Relaxed structures from a DFT study of Cl2 adsorbed on fluorinated rutile TiO2(110), with 5.2 terminal F and 5.2 bridging F per nm²

They can include metastable forms and reference structures, such as a clean host or a free molecule. Learned potentials proposed many of the starting structures, and made any amorphous part.

A slab (Cl2F12H12O72Ti36), relaxed in r2SCAN+rVV10 with the first 54 atoms held:
134
Lattice="10.9719 0 0 3.3121 10.4601 0 0 0 28" pbc="T T F"
H 0.694 0.504 5
H 3.074 2.247 5
H 5.455 3.991 5
H 7.835 5.734 5
H 10.216 7.477 5
H 12.597 9.221 5
H 6.2 1.511 5.433
O 2.484 1.582 5.391
O 4.865 3.325 5.391
H 8.581 3.255 5.433
H 10.962 4.998 5.433
O 7.245 5.068 5.391
H 2.371 6.741 5.433
O 9.626 6.812 5.391
H 4.751 8.485 5.433
O 12.007 8.555 5.391
H 7.132 10.228 5.433
O 3.415 10.299 5.391
O 6.676 0.872 6.001
O 9.057 2.615 6.001
O 11.438 4.358 6.001
O 2.846 6.102 6.001
O 5.227 7.845 6.001
O 7.608 9.588 6.001
Ti 0 0 7.27
Ti 5.486 0 7.27
O 9.032 0.152 7.27
O 4.321 1.591 7.27
Ti 2.381 1.743 7.27
Ti 7.867 1.743 7.27
O 11.413 1.895 7.27
O 6.701 3.335 7.27
Ti 4.761 3.487 7.27
Ti 10.247 3.487 7.27
O 2.821 3.639 7.27
O 9.082 5.078 7.27
Ti 1.656 5.23 7.27
Ti 7.142 5.23 7.27
O 5.202 5.382 7.27
O 11.463 6.821 7.27
Ti 4.037 6.973 7.27
Ti 9.523 6.973 7.27
O 7.583 7.125 7.27
O 2.871 8.565 7.27
Ti 6.417 8.717 7.27
Ti 11.903 8.717 7.27
O 9.963 8.869 7.27
O 5.252 10.308 7.27
O 6.676 0.872 8.538
O 9.057 2.615 8.538
O 11.438 4.358 8.538
O 2.846 6.102 8.538
O 5.227 7.845 8.538
O 7.608 9.588 8.538
O 2.406 1.734 9.28
O 4.786 3.478 9.28
O 7.167 5.221 9.28
O 9.547 6.964 9.28
O 11.928 8.708 9.28
O 3.337 10.451 9.28
O 8.619 0.723 10.529
Ti 6.678 0.853 10.499
O 4.76 0.998 10.544
O 10.999 2.466 10.531
Ti 9.059 2.595 10.498
O 7.14 2.742 10.543
O 2.408 4.21 10.529
Ti 11.44 4.339 10.499
O 9.521 4.485 10.545
O 4.789 5.953 10.53
Ti 2.847 6.082 10.499
O 11.902 6.228 10.542
O 7.17 7.696 10.529
Ti 5.229 7.826 10.498
O 3.311 7.972 10.545
O 9.55 9.44 10.53
Ti 7.61 9.568 10.498
O 5.692 9.715 10.543
Ti 1.156 0.824 10.575
Ti 3.537 2.568 10.571
Ti 5.918 4.312 10.575
Ti 8.299 6.054 10.571
Ti 10.679 7.798 10.575
Ti 13.059 9.541 10.571
O 2.393 1.74 11.822
O 4.774 3.481 11.823
O 7.154 5.225 11.821
O 9.536 6.969 11.822
O 11.916 8.71 11.822
O 3.325 10.456 11.822
O 6.693 0.859 12.521
O 9.07 2.599 12.519
O 11.458 4.348 12.52
O 2.857 6.086 12.521
O 5.246 7.833 12.519
O 7.624 9.574 12.521
Ti 5.45 0.057 13.709
Ti 7.831 1.8 13.716
Ti 10.21 3.544 13.703
Ti 12.592 5.287 13.725
Ti 4.001 7.029 13.704
Ti 6.381 8.774 13.715
O 9.028 0.168 13.806
O 4.355 1.554 13.768
O 11.409 1.912 13.805
O 6.737 3.298 13.772
O 2.817 3.655 13.814
O 9.116 5.043 13.769
O 5.198 5.397 13.804
O 11.498 6.784 13.781
O 7.578 7.142 13.806
O 2.906 8.529 13.771
O 9.96 8.885 13.804
O 5.287 10.271 13.771
Ti 10.945 0.045 13.903
Ti 2.353 1.79 13.903
Ti 4.736 3.531 13.902
Ti 7.115 5.276 13.902
Ti 9.495 7.019 13.904
Ti 11.877 8.761 13.904
F 6.686 0.865 15.02
F 9.069 2.611 15.017
F 11.436 4.346 15.012
F 2.868 6.104 15.013
F 5.236 7.839 15.017
F 7.62 9.584 15.019
F 2.436 1.681 15.655
F 4.815 3.425 15.655
F 7.188 5.179 15.653
F 9.561 6.933 15.657
F 11.943 8.674 15.658
F 3.359 10.41 15.654
Cl 2.271 4.327 17.628
Cl 12.11 5.967 17.69

A slab (Cl2F12H12O72Ti36), relaxed in r2SCAN+rVV10 with the first 54 atoms held:
134
Lattice="10.9719 0 0 3.3121 10.4601 0 0 0 28" pbc="T T F"
H 0.694 0.504 5
H 3.074 2.247 5
H 5.455 3.991 5
H 7.835 5.734 5
H 10.216 7.477 5
H 12.597 9.221 5
H 6.2 1.511 5.433
O 2.484 1.582 5.391
O 4.865 3.325 5.391
H 8.581 3.255 5.433
H 10.962 4.998 5.433
O 7.245 5.068 5.391
H 2.371 6.741 5.433
O 9.626 6.812 5.391
H 4.751 8.485 5.433
O 12.007 8.555 5.391
H 7.132 10.228 5.433
O 3.415 10.299 5.391
O 6.676 0.872 6.001
O 9.057 2.615 6.001
O 11.438 4.358 6.001
O 2.846 6.102 6.001
O 5.227 7.845 6.001
O 7.608 9.588 6.001
Ti 0 0 7.27
Ti 5.486 0 7.27
O 9.032 0.152 7.27
O 4.321 1.591 7.27
Ti 2.381 1.743 7.27
Ti 7.867 1.743 7.27
O 11.413 1.895 7.27
O 6.701 3.335 7.27
Ti 4.761 3.487 7.27
Ti 10.247 3.487 7.27
O 2.821 3.639 7.27
O 9.082 5.078 7.27
Ti 1.656 5.23 7.27
Ti 7.142 5.23 7.27
O 5.202 5.382 7.27
O 11.463 6.821 7.27
Ti 4.037 6.973 7.27
Ti 9.523 6.973 7.27
O 7.583 7.125 7.27
O 2.871 8.565 7.27
Ti 6.417 8.717 7.27
Ti 11.903 8.717 7.27
O 9.963 8.869 7.27
O 5.252 10.308 7.27
O 6.676 0.872 8.538
O 9.057 2.615 8.538
O 11.438 4.358 8.538
O 2.846 6.102 8.538
O 5.227 7.845 8.538
O 7.608 9.588 8.538
O 2.405 1.734 9.28
O 4.786 3.476 9.28
O 7.167 5.221 9.28
O 9.547 6.963 9.28
O 11.928 8.707 9.28
O 3.338 10.45 9.28
O 8.619 0.723 10.527
Ti 6.679 0.85 10.498
O 4.761 0.998 10.545
O 11 2.466 10.529
Ti 9.058 2.595 10.499
O 7.141 2.741 10.545
O 2.408 4.209 10.529
Ti 11.44 4.337 10.5
O 9.521 4.484 10.545
O 4.789 5.952 10.527
Ti 2.848 6.081 10.498
O 11.902 6.228 10.545
O 7.17 7.696 10.529
Ti 5.229 7.824 10.498
O 3.311 7.971 10.545
O 9.55 9.439 10.529
Ti 7.61 9.568 10.498
O 5.691 9.714 10.545
Ti 1.156 0.824 10.573
Ti 3.539 2.568 10.571
Ti 5.918 4.312 10.575
Ti 8.299 6.054 10.572
Ti 10.68 7.797 10.573
Ti 13.06 9.541 10.573
O 2.395 1.736 11.822
O 4.772 3.485 11.822
O 7.154 5.225 11.821
O 9.536 6.968 11.821
O 11.916 8.712 11.821
O 3.322 10.458 11.821
O 6.697 0.853 12.52
O 9.076 2.598 12.521
O 11.457 4.34 12.521
O 2.865 6.084 12.521
O 5.246 7.825 12.52
O 7.626 9.572 12.52
Ti 5.451 0.055 13.711
Ti 7.833 1.796 13.71
Ti 10.211 3.542 13.715
Ti 12.593 5.286 13.714
Ti 4.003 7.026 13.71
Ti 6.382 8.772 13.711
O 9.03 0.167 13.808
O 4.365 1.556 13.76
O 11.413 1.911 13.818
O 6.737 3.295 13.77
O 2.815 3.65 13.818
O 9.116 5.038 13.767
O 5.198 5.396 13.809
O 11.501 6.785 13.767
O 7.58 7.139 13.808
O 2.908 8.526 13.77
O 9.96 8.882 13.808
O 5.283 10.263 13.76
Ti 10.947 0.041 13.906
Ti 2.355 1.786 13.896
Ti 4.736 3.528 13.906
Ti 7.116 5.273 13.903
Ti 9.496 7.017 13.902
Ti 11.878 8.759 13.903
F 6.688 0.864 15.019
F 9.066 2.608 15.02
F 11.436 4.369 15.012
F 2.859 6.097 15.02
F 5.239 7.838 15.019
F 7.616 9.585 15.018
F 2.469 1.632 15.64
F 4.81 3.433 15.658
F 7.19 5.174 15.654
F 9.575 6.913 15.652
F 11.953 8.661 15.654
F 3.359 10.404 15.658
Cl 11.335 2.796 17.747
Cl 1.97 3.971 17.756

A slab (Cl2F12H12O72Ti36), relaxed in r2SCAN+rVV10 with the first 54 atoms held:
134
Lattice="10.9719 0 0 3.3121 10.4601 0 0 0 28" pbc="T T F"
H 0.694 0.504 5
H 3.074 2.247 5
H 5.455 3.991 5
H 7.835 5.734 5
H 10.216 7.477 5
H 12.597 9.221 5
H 6.2 1.511 5.433
O 2.484 1.582 5.391
O 4.865 3.325 5.391
H 8.581 3.255 5.433
H 10.962 4.998 5.433
O 7.245 5.068 5.391
H 2.371 6.741 5.433
O 9.626 6.812 5.391
H 4.751 8.485 5.433
O 12.007 8.555 5.391
H 7.132 10.228 5.433
O 3.415 10.299 5.391
O 6.676 0.872 6.001
O 9.057 2.615 6.001
O 11.438 4.358 6.001
O 2.846 6.102 6.001
O 5.227 7.845 6.001
O 7.608 9.588 6.001
Ti 0 0 7.27
Ti 5.486 0 7.27
O 9.032 0.152 7.27
O 4.321 1.591 7.27
Ti 2.381 1.743 7.27
Ti 7.867 1.743 7.27
O 11.413 1.895 7.27
O 6.701 3.335 7.27
Ti 4.761 3.487 7.27
Ti 10.247 3.487 7.27
O 2.821 3.639 7.27
O 9.082 5.078 7.27
Ti 1.656 5.23 7.27
Ti 7.142 5.23 7.27
O 5.202 5.382 7.27
O 11.463 6.821 7.27
Ti 4.037 6.973 7.27
Ti 9.523 6.973 7.27
O 7.583 7.125 7.27
O 2.871 8.565 7.27
Ti 6.417 8.717 7.27
Ti 11.903 8.717 7.27
O 9.963 8.869 7.27
O 5.252 10.308 7.27
O 6.676 0.872 8.538
O 9.057 2.615 8.538
O 11.438 4.358 8.538
O 2.846 6.102 8.538
O 5.227 7.845 8.538
O 7.608 9.588 8.538
O 2.404 1.736 9.28
O 4.784 3.479 9.28
O 7.165 5.222 9.28
O 9.546 6.966 9.28
O 11.926 8.709 9.28
O 3.335 10.452 9.279
O 8.618 0.724 10.531
Ti 6.679 0.854 10.498
O 4.759 0.999 10.541
O 10.999 2.468 10.531
Ti 9.059 2.598 10.498
O 7.14 2.743 10.542
O 2.408 4.211 10.533
Ti 11.44 4.342 10.498
O 9.521 4.486 10.542
O 4.788 5.954 10.532
Ti 2.85 6.084 10.498
O 11.902 6.229 10.541
O 7.169 7.698 10.532
Ti 5.229 7.829 10.5
O 3.31 7.973 10.542
O 9.55 9.441 10.533
Ti 7.611 9.571 10.498
O 5.691 9.716 10.541
Ti 1.157 0.827 10.571
Ti 3.538 2.569 10.575
Ti 5.918 4.314 10.571
Ti 8.299 6.057 10.574
Ti 10.68 7.8 10.572
Ti 13.06 9.543 10.574
O 2.394 1.735 11.822
O 4.774 3.481 11.82
O 7.154 5.225 11.821
O 9.536 6.968 11.821
O 11.918 8.709 11.822
O 3.324 10.456 11.82
O 6.687 0.864 12.52
O 9.069 2.606 12.521
O 11.449 4.351 12.52
O 2.859 6.094 12.521
O 5.238 7.838 12.52
O 7.617 9.579 12.522
Ti 5.447 0.059 13.71
Ti 7.829 1.799 13.712
Ti 10.21 3.543 13.712
Ti 12.589 5.288 13.711
Ti 3.999 7.029 13.715
Ti 6.38 8.774 13.716
O 9.02 0.17 13.794
O 4.352 1.557 13.774
O 11.408 1.919 13.795
O 6.734 3.301 13.775
O 2.814 3.658 13.802
O 9.114 5.044 13.775
O 5.195 5.399 13.8
O 11.496 6.788 13.774
O 7.577 7.145 13.801
O 2.909 8.534 13.785
O 9.957 8.889 13.802
O 5.279 10.272 13.787
Ti 10.943 0.047 13.9
Ti 2.35 1.792 13.904
Ti 4.733 3.534 13.902
Ti 7.114 5.276 13.902
Ti 9.493 7.021 13.902
Ti 11.873 8.765 13.903
F 6.684 0.868 15.019
F 9.067 2.609 15.018
F 11.447 4.354 15.019
F 2.854 6.096 15.021
F 5.248 7.822 15.011
F 7.62 9.585 15.021
F 0.001 0.003 15.653
F 2.422 1.704 15.657
F 4.8 3.442 15.654
F 7.18 5.189 15.654
F 9.563 6.932 15.654
F 11.944 8.673 15.656
Cl 3.822 8.153 17.804
Cl 5.423 9.336 17.768
